Formula  Space group  Case  Functional  Remark  Result
gaseous MoClI  -  name: chloroiodomolybdenum  G0W0@ωB97X-D3(BJ)//ωB97X-D3(BJ)  not checked against measurements  binding energy of occupied level 1 (counted from the highest, with levels of like energy grouped) 8.5 eV; binding energy of occupied level 2 (counted from the highest, with levels of like energy grouped) 8.9 eV; binding energy of occupied level 3 (counted from the highest, with levels of like energy grouped) 9.5 eV; binding energy of occupied level 4 (counted from the highest, with levels of like energy grouped) 9.6 eV; binding energy of occupied level 5 (counted from the highest, with levels of like energy grouped) 10.0 eV; binding energy of occupied level 6 (counted from the highest, with levels of like energy grouped) 10.5 eV
sublimation In2(mmp)2(Me)4(s) → In2(mmp)2(Me)4(g)  -  crystal of discrete molecules packed in P21/c, 2 f.u. in the primitive cell  PBE0-D4//rev-vdW-DF2  the same calculation in rev-vdW-DF2 missed its lab check on differences between like compounds  sublimation enthalpy at 298 K 102.0 kJ/mol
hafnium carbide  No. 225  solute Pt atoms, element-rich limits at μ_i = μ_i(pure element) or where a vacancy formation energy reaches zero, other compounds neglected  optB86b-vdW on r2SCAN geometries  not checked against measurements  equilibrium activation energy of diffusion as an interstitial, from its most stable site (Hf-rich) 7.04 eV; equilibrium activation energy of diffusion as an interstitial, from its most stable site (C-rich) 6.61 eV
wurtzite gallium nitride  -  complex formed by interstitial F and a Mg substitutional on Ga, charge state 0, Cs symmetry  RPBE at r2SCAN's lattice  -  bond length F-N (at the defect) 1.519 Å; bond length Mg-F (at the defect) 1.879 Å
rock salt magnesium oxide  -  Pd substitutional on Mg, charge q = 0, 2S = 2  PBEsol (partly with r2SCAN force constants) + T-matrix  not checked against measurements; leaves out scattering by the defect's spin or reorientation  lowest resonant phonon-scattering frequency (sharp or broad, from the scattering phase shifts) 4.8 THz
surface step Ti(CH₃)Cl₃* + SiH₃* → Ti(CH₃)Cl₂* + SiH₃Cl* at the (131) surface of C54-phase TiSi₂ with mixed Si/Ti termination (axes a < b < c)  -  -  rev-vdW-DF2  this method puts whole depositions too far uphill  reaction energy (each species adsorbed separately) 0.24 eV
amorphous hydrogenated silicon-rich nitride (SiN:H) with 13 atomic percent hydrogen (simulation cell Si₅₂N₅₆H₁₆)  -  one NH3 molecule  transition-state theory on rev-vdW-DF2 on r2SCAN+rVV10 geometries  not checked against measurements; the glass is a bond-switching model; for the intact gas, which may also react with the glass; uncertain by an order of magnitude or more; a real film may be far more permeable; in some cells the gas only turns or shifts at the saddle, or a lower path may be missing, or the gas reacts beyond the saddle, or one of the path's saddles is unconfirmed, so the barrier may be too low  log10 of the permeability in mol/(m s Pa) (dilute gas, 200 °C, median over 5 cells) -53.2; log10 of the permeability in mol/(m s Pa) (dilute gas, 400 °C, median over 5 cells) -42.3
Ge4Se3S  P-1  Sn on Se's site, an ordered alloy, on the 2i site with 3 Ge neighbours at a mean 2.57 Å  DD-RSH-CAM  a charge may not be stable; a lower state may be missing  transition level above valence band (0/-1) 0.82 eV; transition level below conduction band (0/-1) 0.59 eV; transition level above valence band (-1/-2) 0.94 eV; transition level below conduction band (-1/-2) 0.47 eV
gold  No. 225  1/2⟨110⟩ 60-degree dislocation, b ∥ ⟨110⟩ with b = 1/2⟨110⟩, ξ ∥ ⟨110⟩, (111) glide plane, periodic array of dipoles with cores spaced 22 Å  GGA-PBEsol  not checked against measurements  excess volume per unit length 2.5 Å³/Å
bare β-Ga2O3(010)  -  ordered monolayer of the alcohol C8H18O (R-OH → RO* + H*, R = octyl, H* on a surface anion), 1.46 molecules per nm², 1 per cell  rev-vdW-DF2  this kind of calculation missed its lab check; such tilts were far too large; includes a rearrangement of the surface  tilt of the tails from the surface normal 82 degrees
the reaction RuCl2(CO)3(g) + Al(CH3)3(g) → RuAl(s) + 1/2 C2H6(g) + 2 CH3Cl(g) + 3 CO(g)  -  -  r2SCAN+rVV10//rev-vdW-DF2  this method missed its lab check, putting depositions too far uphill  electronic reaction energy 1.14 eV; reaction free energy with each gas at 1 bar (200 °C) -0.89 eV; reaction free energy with each gas at 1 bar (300 °C) -1.29 eV; reaction free energy with each gas at 1 bar (400 °C) -1.68 eV
Nb_3 cluster on β-Si₃N₄(101̄0) with 4.5 NH₂ and 4.5 NH groups per nm²  -  most stable 3D or vertical isomer  r2SCAN+rVV10  may include a change of the surface itself  shortest Nb-Nb distance within the cluster 2.17 Å; shortest distance to a surface H atom 2.17 Å; net Bader charge on the cluster 0.32 e; net Hirshfeld spin moment on the cluster 0.9 μB; adhesion energy against the free cluster frozen in this shape (positive if bound) 3.17 eV
OH-terminated α-cristobalite SiO₂(101) with 4.9 single Si-OH groups per nm²  -  band of the Si-O stretch of OH bonded to Si (one mode per cell) at the reacting site after the step O-SiMe3* + InMe3 → O-InMe2* + SiMe4 (earlier: SiMe3(NMe2) binds at O-H and loses NMe2 as HNMe2), lateral cell size 1.6 nm²  rev-vdW-DF2  not checked against measurements; the product may have lower forms  infrared intensity (per cell, field normal to the surface) 34 km/mol
ZB indium phosphide  -  complex formed by a P vacancy and a C substitutional on P, charge 0, atom: P with 4 In at 2.53 to 2.59 Å, 4.2 Å from the defect  PBEsol ΔSCF on r2SCAN geometries  such values missed their lab check, which had only other elements; one k-point can split like atoms by about 0.3 eV  core-level P 2p binding-energy shift (relative to the perfect crystal) 0.12 eV
clean monoclinic ZrO₂(1̄11) slab  -  Cl atom (bonded to B) of intact adsorbed BCl3, surface coverage 0.75 nm⁻²  r2SCAN on r2SCAN+rVV10 geometries  -  Bader charge of Cl (ground state) -0.72 e; Bader charge of Cl (with the core hole, counting its charge) 0.04 e; adsorbate's gain of Bader electrons with the core hole (which overstates the charge transfer) 0.16
tantalum nitride  No. 187  bound S–vacancy pair, with the vacancy on the N site,, S coordination: 6 Ta + 8 N  r²SCAN  -  shortest S-Ta distance 2.33 Å; shortest S-N distance 2.92 Å; distance of S from the nearest ideal N site (a vacated one) 0.00 Å